Calculated properties

reactant complex of the gas-phase abstraction MoH2Cp2 + F → MoHCp2 + HF, doublet / ωB97X-D3(BJ) / r_Mo–H (bond cleaved in the reaction): 1.66 Å / bond order (Mayer) of the Mo–H bond broken on going from reactants to products: 0.84 / F-H bond distance (bond that forms during the reaction): 2.25 Å / F-H Mayer bond order (bond formed by the reaction): 0.00
the transition state of the gas-phase silylation MoHCp(CO)3 + Si2H6 → Mo(SiH3)Cp(CO)3 + SiH4, singlet path / ωB97X-D3(BJ) / breaking Mo–H bond length: 1.87 Å / Mayer bond order of the breaking Mo–H bond: 0.38 / r_Si–Si (bond being broken): 2.58 Å / Mayer bond order of the breaking Si-Si bond: 0.53 / forming Mo–Si bond length: 3.32 Å / BO_Mayer(Mo–Si) of the forming bond: 0.25
reactant complex of the gas-phase reaction MoH2Cp2 + Si(OH)(CH3)(OSiH3)2 → MoH(OSi(CH3)(OSiH3)2)Cp2 + H2, singlet; second reactant: a molecular model of a silanol beside a methyl; surface modeled: a low-k organosilicate / ωB97X-D3(BJ) / r_Mo–H (bond cleaved in the reaction): 1.68 Å / bond order (Mayer) of the Mo–H bond broken on going from reactants to products: 0.83 / r_H–O (bond cleaved in the reaction): 0.97 Å / bond order (Mayer) of the H–O bond broken on going from reactants to products: 0.85 / Mo-O bond distance (bond that forms during the reaction): 3.77 Å / Mo-O Mayer bond order (bond formed by the reaction): 0.00